tetragonal CuZnRu2Sc8 (space group I4/mmm) / SevenNet-0 (machine-learned potential) / volume: 20 Å³ per atom